Calculated properties

At the DFT (r2SCAN) level, In substituting for Sn (site 4 of 6) in Pd6NiAu2Sn6 [P3m1] (1 in 18) shows an electronic DOS in a window of about ±0.4 eV centered on the Fermi energy of 0.389 states/eV per atom.
At the DFT (PBEsol) level, CaGaAl2 [Pnma] shows a heat of formation of -0.31 eV atom⁻¹.